{"compound": "Al4TiO8", "space_group": "C2/m", "method": "r²SCAN", "hole conductivity effective mass (directional harmonic mean) [m_e]": 3.886, "maximum zone-centre phonon frequency ω_max of the modelled cell [cm-1]": 895.3}
{"compound": "SrCrF6", "space_group": "P312", "method": "HISS", "hole conductivity effective mass (directional harmonic mean) [m_e]": 5.099, "largest on-site spin moment [Bohr magnetons]": 1.730}
{"compound": "K4H4TeS3", "space_group": "P1", "method": "rev-vdW-DF2", "hole conductivity effective mass (directional harmonic mean) [m_e]": 1.829}
{"compound": "BaSr3O3", "space_group": "R3m", "method": "GGA-PBEsol", "hole conductivity effective mass (directional harmonic mean) [m_e]": 1.101, "arithmetic mean of the Voigt and Reuss shear moduli [GPa]": 12.84, "aggregate Young's modulus Y (VRH) [GPa]": 34.91, "maximum zone-centre phonon frequency ω_max of the modelled cell [cm-1]": 352.8, "ΔH_mix relative to Ba4O3 (P-43m) and Sr4O3 (P-43m) [meV per atom]": 6.435, "polycrystalline Poisson's ratio ν (Hill average)": 0.359}